Calculated properties

| Crystal | Symmetry | Theory | Density [g/cm³] | Mean distance to the nearest neighbour [Å] | Lattice constant a [Å] | Lattice constant b [Å] | Lattice constant c [Å] | Mean distance from the Ni site to its 4 nearest neighbours [Å] |
|---|---|---|---|---|---|---|---|---|
| KYNiO3 | Imm2, No. 44 | PBEsol | 5.128 | 2.021 | 3.441 | 3.728 | 11.85 | 1.890 |